DFT results

formula, symmetry, system, functional, remark, isotropic component of the ¹⁷⁷Hf hyperfine tensor [MHz], dipolar ¹⁷⁷Hf hyperfine coupling constant T (A∥ = a_iso + 2T) [MHz]
monoclinic hafnium(IV) oxide, P2₁/c, "W interstitial defect, charge -3, spin 1/2, about C1 symmetry, nucleus: Hf with 7 O at 2.06 to 2.35 Å and 1 W at 2.73 Å, 2.73 Å from the atom with the most spin", PBEsol on HSE06 geometries, hardly checked against measurements for such a metal; this charge is never the stable one; the isotropic part lacks core polarization, 20.6, 1.90